DFT results

## Ge(100)-(2×1) with 0.5 ML OH and 0.5 ML H (one of each on every dimer, OH all on one side of the row), band of the O-H stretch of weakly hydrogen-bonded OH bonded to Ge and Hf (one mode per cell) at the reacting site after the step O-H* + HfCl4 → O-HfCl3* + HCl, 1.3 nm² surface cell
GGA-PBEsol results
remark: the product may have lower forms
d_avg of the bonds involved in the stretching mode: 0.987 angstrom

## α-cristobalite SiO2(101) with 4.9 single silanols per nm², band of the O-C stretch of CH3 bonded to O (mixed with the Hf-O stretch of O bonded to C and Hf; the higher in wavenumber of 2 such; one mode per cell) at the reacting site after the step O-Hf(OMe)3* + H2O → O-Hf(OH)(OMe)2* + MeOH (earlier: Hf(OMe)4 monomer binds at O-H and loses OMe as MeOH), 1.6 nm² cell
GGA-PBEsol results
remark: the product may have lower forms
d_avg of the bonds involved in the stretching mode: 1.395 angstrom

## clean (0001) surface of ruthenium, band of the symmetric C-H stretch of CH3 bonded to three Ru (3 modes per cell) at the reacting site after the step AlMe2* → AlMe* + Me* (earlier: AlMe3 monomer dissociates at its bond to Me), 1.0 nm² surface cell
r2SCAN+rVV10 results
remark: one Me had left the Al atom beforehand, which the equation doesn't show; the product may have lower forms
d_avg of the bonds involved in the stretching mode: 1.116 angstrom
Cartesian interatomic force constant along the bond: 24.7 eV/Å²

## Mo(110) bearing 0.5 ML O at threefold hollow sites in a (2×1) arrangement, band of the symmetric Si-C stretch of CH3 bonded to Si (one mode per cell) at the reacting site after the step SiMe3(NMe2) → SiMe3* + NMe2*, 1.1 nm² surface cell
GGA-PBEsol results
remark: the product may have lower forms
d_avg of the bonds involved in the stretching mode: 1.864 angstrom